Computed values

1. CaPuO4 (space group R-3m), neutral antisite Ca on the Pu sublattice (Ca_{Pu}), vs. pure elements, 24 atoms/cell: PBEsol (remark: doubtful) formation enthalpy 6.27 eV